HSE06 gives TaNb2SiC4 in P3m1 (P3m1 configuration, 10% heteroatomic pairs) a density of states within about 0.4 eV of the Fermi level of 0.340 states/eV per atom.
HSE12s predicts that FeCoPd4Pt10 in C2/m has a density of states within about 0.4 eV of the Fermi level of 0.509 states/eV per atom, a spin polarisation near the Fermi level of -20.83 % and a largest spin moment on one atom of 3.919 μB.
r²SCAN predicts that Pt3AuSb8 in R-3 has a density of states within about 0.4 eV of the Fermi level of 0.288 states/eV per atom.
r²SCAN gives cubic quadruple perovskite SrMn7O12 a density of states within about 0.4 eV of the Fermi level of 0.150 states/eV per atom, a spin polarisation near the Fermi level of 99.97 % and a largest spin moment on one atom of 3.850 μB.